Q: What does HSE06 on r2SCAN geometries give for a Ga atom (bonded to 4 O; 3.63 Å from the defect) at an O vacancy (charge 0; the missing O was bonded to 1 In, 1 Ga and 2 Zn; nearest metals In at 1.9 Å, Zn at 2.0 Å, Zn at 2.2 Å, Ga at 2.3 Å and Zn at 3.6 Å) in amorphous InGaZnO4 of low density (5.53 g/cm³) (remark: such values missed their lab check; a learned potential made the glass)?
A: The C_Q(⁷¹Ga) is -27.5 MHz.